Sn(NMe2)4 adsorbed on bare Co(0001), coverage 0.68 per nm², reacted: split into SnC6H18N3 (on Co) and C2H6N (on Co), 1 Sn-N bond opened; r²SCAN+rVV10 (remark: this method missed its lab check; other products may be lower); adsorption energy of the reacted state relative to the gas-phase molecule (negative if exothermic) -4.00 eV
adsorbate-free Mo(110), surface Mo atom (bonded to H and 10 Mo; level with the adsorbate-free surface's top heavy atom; one of 3 alike) beside the adsorbed product of the step NH2* → NH* + H* (earlier: NH2 is adsorbed alone), coverage = 0.89/nm2; PBEsol ΔSCF on r²SCAN+rVV10 geometries (remark: the product may have lower forms); molybdenum 3d5/2 electron binding energy below the Fermi level after calibration against a single experimental peak 227.72 eV; ΔBE(Mo 3d5/2) vs. the substrate peak -0.18 eV
wurtzite CdS (space group P63mc), La on Cd's site, with the pure elements as reservoirs; r²SCAN+rVV10 with HSE06 band edges (remark: not checked against measurements); defect formation energy at mid-gap -3.37 eV; lowest-formation-energy charge state at midgap 1 e
methylated amorphous SiO₂ with 2.8 × 10¹⁴ Si-CH₃/cm² and 1.4 × 10¹⁴ OH/cm² (SiOCH model), pentakis(dimethylamido)tantalum adsorbed on a full inhibitor layer of (dimethylamino)trimethylsilane (bound by SiMe3(NMe2) + H* → SiC3H9* + C2H7N; 0.7 per nm²), at a gas pressure of 10 Pa, in a 1.45 nm² simulation cell; transition-state theory on rev-vdW-DF2//r²SCAN+rVV10 (remark: not checked against measurements; one patch of a glass that a learned potential made; the slab may have a lower form; with estimated vibrations); log10 of the fractional coverage of physisorbed or chemisorbed intact molecules in equilibrium with the gas at 250 °C, not counting reactions -10.0
adsorbed Mo cluster of size n = 5 on an isolated MoS₂ monolayer with a 1/16 fraction of S vacancies in its top S plane, lowest-energy geometry found, no chemical reaction with the support; r²SCAN+rVV10 (remark: this method missed its lab check; each separated part has a vacancy of its own; rests on an intact structure that is metastable against reacting with the surface); detachment energy of one atom to an isolated adatom 0.71 eV; fragmentation energy into adsorbed clusters of 3 and 2 atoms 1.16 eV
an O vacancy near the interface of GeO2 on Ge(001), 3.5 Å into the amorphous GeO2 from interface 2, at a site bonded to 2 Ge; TASK (remark: one site in one model; shallow levels aren't counted); most stable charge state over the full Ge bandgap 0.00 e
oxidative addition RhCl(CO)₂(g) + SiH₄(g) → RhH(SiH₃)Cl(CO)₂(g); transition-state theory with Eckart tunneling on ωB97M-V//ωB97X-D3(BJ) (remark: this method missed its lab check on rates; in ωB97M-V at 300 °C it's limited by collisions, so only an upper bound; a lower saddle may exist; overstated, as the saddle lies below the reactants; may be far slower at low pressure); decadic logarithm of the reaction rate constant in cm³ per molecule per second at 100 °C in the high-pressure limit -9.4; decadic logarithm of the reaction rate constant in cm³ per molecule per second at 200 °C in the high-pressure limit -9.3; decadic logarithm of the reaction rate constant in cm³ per molecule per second at 300 °C in the high-pressure limit -9.3; decadic logarithm of the reaction rate constant in cm³ per molecule per second at 400 °C in the high-pressure limit -9.3
gaseous PhEt, name: ethylbenzene; r²SCAN-D4//ωB97X-D3(BJ); adiabatic ionization energy 8.44 eV
amorphous In-Ga-Zn oxide (In:Ga:Zn = 3:2:1), Ga atom (neighbours O at 1.85, 1.89, 1.91 and 2.03 Å; H at 1.67 Å; nearest metal Ga at 2.79 Å; 1.67 Å from the defect) at an O vacancy holding one H (charge -1; as H on metal; the missing O was bonded to 2 In and 2 Ga; nearest metals Ga at 2.0 Å, In at 2.1 Å, In at 2.2 Å, Ga at 2.2 Å and In at 3.5 Å); r2SCAN (remark: not checked against measurements; a learned potential made the glass; metals trap two of the electrons, and in HSE06 such forms are almost never as stable as charge +1; without the cell's charged background, about 0.2 eV higher per unit of positive charge; with the core hole its sign may differ); initial-state contribution to the Ga 1s binding energy shift from the average over Ga atoms in the defect-free film -0.25 eV; initial-state ΔBE(Ga 1s) vs. the same atom without the defect -0.22 eV
nitrogen-containing SiO₂ on the ±(0001) surfaces of 4H-SiC, Si atom (bonded to 2 N at 1.79 to 1.82 Å and 2 C at 1.89 to 1.91 Å; 1.4 Å into the 4H-SiC from the interface at the C face (000-1) of 4H-SiC) in a stack; HSE06 ΔSCF (remark: atoms' shifts narrowly missed their lab check; one small model of the interface; the frozen core made Si's shifts 12% too large in test molecules); Si 2p core-level shift with respect to the mean binding energy in the 4H-SiC interior 1.16 eV
Ti₂PbC MAX phase, after r2SCAN structural relaxation; LAK; ρλ along the a axis at constant λ 9.42 ×10⁻¹⁶ Ω m²; c-axis ρ₀λ figure of merit in the constant-mean-free-path approximation 36.6 ×10⁻¹⁶ Ω m²; ratio λ/⟨σ⟩ of mean free path to direction-averaged conductivity (constant λ) 12.5 ×10⁻¹⁶ Ω m²
F_i in a supercell of amorphous HfO₂ between TiN(001) electrode slabs, distance to the outermost electrode plane 1.7 Å, interface 1, sheet density 8.6×10¹³ cm⁻²; HSE06 (remark: one site in one model; includes a wider rearrangement of the stack; only its sign was checked against measurements); shift in electron barrier height (positive if the EWF increases) 0.25 eV
gas-phase dissociative electron attachment e⁻ + MoO2(OMe) → MoO2⁻ + OCH3; B2GP-PLYP-D3(BJ)//ωB97X-D3(BJ) (remark: not checked against measurements); thermochemical reaction threshold ΔE(0 K) 2.67 eV
NiSi (space group Pnma, No. 62), Ru solute, rich limits from the elemental reference phases or the onset of spontaneous vacancy formation, neglecting secondary compound phases; RPBE on r²SCAN geometries (remark: the same calculation in r2SCAN missed its lab check); activation energy for Ni-vacancy-mediated diffusion at equilibrium under Ni-rich conditions, referenced to the most stable site 4.49 eV; equilibrium activation energy for diffusion by the Ni vacancy mechanism, relative to its most stable site (Si-rich limit) 3.56 eV
F-covered Si₀.₅Ge₀.₅(100) surface (2×1, 1 F on each dimer atom), etch step (*Ge)(*GeF)(*Si)SiF + HF(g) → (*Ge)(*GeF)SiF2 + *SiH (HF breaking the Si-Si back bond), Si site with initial bond lengths Si–F 1.59 Å, Si–Si 2.35 Å, Si–Ge 2.39 and 2.47 Å, cleavage of the 2.35 Å bond, 1.22 nm² surface cell; r²SCAN+rVV10 (remark: one random arrangement of the alloy); change in zero-point energy from the adsorbed reactant to the transition state -0.10 eV; zero-point vibrational energy (ZPVE) contribution to the transition state energy relative to isolated reactants -0.03 eV; zero-point vibrational energy (ZPVE) correction to the pre-reaction adsorption energy 0.07 eV; ΔZPE of reaction, from isolated reactants to product 0.03 eV
amorphous form of Ga₂O₃, O atom (of a hydroxyl; neighbours Ga at 1.86 Å (which has 5 O), Ga at 1.95 Å (5 O); H at 0.970 Å; 0.97 Å from the defect) at interstitial H (charge +1; as a hydroxyl; nearest metals Ga at 2.3 Å, Ga at 2.3 Å, Ga at 2.8 Å, Ga at 2.8 Å and Ga at 3.2 Å), broadened by 1 eV, energy scale aligned to the experimental peak of ZnO; r²SCAN with a full core hole (remark: such values missed their lab check; a learned potential made the glass); oxygen K-edge photoabsorption onset (defined by σ reaching 0.25 Mb) 534.49 eV; O K-edge XAS centroid (528–548 eV) 539.69 eV; O K-edge XAS peak position (1st of 2 peaks) 536.1 eV; E_peak (O K-edge XAS, 2nd of 2 peaks) 538.5 eV
amorphous InGaZnO4 (cooled at 270 K/ps), O atom (bonded to 1 In, 1 Ga and 1 Zn; to 2 In, 1 Ga and 1 Zn without the defect; 2.32 Å from the defect) at interstitial H (charge -1; as a hydroxyl; nearest metals Zn at 2.5 Å, In at 2.5 Å, In at 2.7 Å, Zn at 2.7 Å and Zn at 2.8 Å); r2SCAN (remark: not checked against measurements; a learned potential made the glass; the structure isn't a minimum in HSE06; it may ionize in a larger cell; metals trap two of the electrons, and in HSE06 such forms are almost never as stable as charge +1; includes a lasting rearrangement of the glass; without the cell's charged background, about 0.2 eV higher per unit of positive charge; with the core hole its sign may differ); initial-state contribution to the O 1s binding energy shift from the average over O atoms in the defect-free film -0.15 eV; initial-state ΔBE(O 1s) vs. the same atom without the defect -0.14 eV
NiAl (space group Pm-3m), slip by 1/2[1-11] on (110), under 3% tensile strain along the plane's normal, counting the work against that constant stress; RPBE on r²SCAN geometries (remark: not checked against measurements); unstable SFE with out-of-plane relaxation only 621 mJ/m²; generalised stacking fault energy at complete slip, with relaxation restricted to the normal direction 558 mJ/m²
4H-SiC (space group P63mc), N on C's site next to P on C's site, 4H polytype, charge +1, spin 1/2, on the hexagonal site of C and the hexagonal site of C, about C1 symmetry, nucleus: P with 4 Si at 2.15 to 2.20 Å, part of the defect, 2.2 Å from the atom with the most spin; PBEsol on HSE06 geometries (remark: sensitive to the k-mesh; the isotropic part lacks core polarization; in a test radical the isotropic part was over 25% off the all-electron value); isotropic component of the phosphorus-31 hyperfine tensor 115 MHz; ³¹P anisotropic hyperfine coupling constant b (A∥ = a + 2b) 3.18 MHz
fluorine-passivated α-Al₂O₃(0001) with 15.3 fluorine atoms per nm², reaction Al* + F* + CH3OH(g) → Al(OCH3)* + HF(g) at a top Al atom (originally bonded to 3 O and 3 F), surface area of 1.37 nm² per cell; HSE06-D3(BJ)//r²SCAN+rVV10 (remark: not checked against measurements); ΔE_rxn for the ligand-uptake step 0.08 eV
the gas-phase dissociative ionization e⁻ + Ir(NH3) → Ir⁺ + NH3 + 2 e⁻; CCSD(T)//ωB97X-D3(BJ) (remark: not checked against measurements; a ground state's spin is unsure); thermochemical reaction threshold ΔE(0 K) 9.72 eV
monoclinic HfO₂ (P21/c), 50% Zr on cation sites, with adjacent dopant planes stacked along the polar phase's c axis, Hf₁₆Zr₁₆O₆₄ supercell, zero stress; HSE06 on r²SCAN+rVV10 geometries (remark: not checked against measurements); offset of the highest occupied level from that of the polar Pca2_1 phase, aligned at the anions 0.02 eV; conduction band edge relative to that of the polar Pca21 phase, with levels aligned at the anions -0.23 eV
a-In-Zn-O (cation ratio In:Zn = 5:1), O atom (bonded to 4 In at 2.11 to 2.25 Å), non-defective cell, melt-quench realization 2; LAK on r²SCAN geometries (remark: such values missed their lab check; a learned potential made the glass); ¹⁷O quadrupole coupling constant (C_Q) 1.27 MHz
bare Cu(100) substrate, ordered monolayer of the phosphonic acid C12H11O3P (R-PO(OH)2 → RPO3H* + ½ H2, R = biphenyl-4-yl); optB88-vdW on rev-vdW-DF2 geometries (remark: not checked against measurements; a small difference, which magnifies errors; at one density or more, a proton has passed between the heads, so the equation gives their average form); differential reaction energy per molecule from 4.51 to 5.26 molecules/nm² (negative = favorable) -0.4 eV